[r²SCAN] amorphous InGaZnO4, Zn atom (bonded to 4 O; 2.97 Å from the defect) at an O vacancy holding two H (charge +2; as one H on metal and a hydroxyl; the missing O was bonded to 1 In, 1 Ga and 1 Zn; nearest metals Ga at 1.8 Å, In at 2.4 Å, Zn at 2.5 Å, Zn at 3.0 Å and Ga at 3.6 Å) (remark: not checked against measurements; a learned potential made the glass; without the cell's charged background, about 0.2 eV higher per unit of positive charge; with the core hole its sign may differ): initial-state Zn 1s core-level shift (CLS) from the mean Zn binding energy in the defect-free film = 0.38 eV, initial-state Zn 1s core-level shift (CLS) from the same atom's binding energy in the pristine structure = -0.07 eV